Simulation summary

With PBEsol+D3(BJ), we obtain for RbCd2Hg2As3 in P-4m2 (remark: doubtful: it includes the strain energy of another functional's geometry) an energy of formation of 0.01 eV/atom.
With PW91, we obtain for Ga3AlAs3Sb in Pmm2 an energy of formation of -0.33 eV/atom.